Q: What does PBEsol give for Bi-substituted BaZrO3 perovskite (2 Bi replacing Ba, 1 Ba vacancy, 8-f.u. cell) (most stable configuration found, fully relaxed, P4mm symmetry, pseudocubic a ≤ b ≤ c) (remark: not checked against measurements)?
A: The lattice constant a is 4.161 Å, the lattice constant b is 4.161 Å, the lattice constant c is 4.181 Å, the volume per formula unit is 72.41 Å³ and the mean bond angle at the anions that join octahedra is 166.4 degrees.